Simulation summary

Crystal & Symmetry & Method & Lightness in the CIE L*a*b* color space & Color coordinate a* & b* & CIE 1976 a,b chroma \\
\hline
Zr4CuInC2 & P-6m2 & r2SCAN meta-GGA & 70 & 5 & -7 & 8 \\
Pt5SnP & P4/mmm & r2SCAN meta-GGA & 78 & -2 & -2 & 3 \\